DFT results

## SnMgLi$_{2}$Se$_{3}$S (Pc, no. 7)
PBE0 results
remark: doubtful: it includes the strain energy of another functional's geometry
ΔH$_{mix}$ relative to Li$_{2}$MgSnS$_{4}$ (Pc) and Li$_{2}$MgSnSe$_{4}$ (Pc): -1.585 meV per atom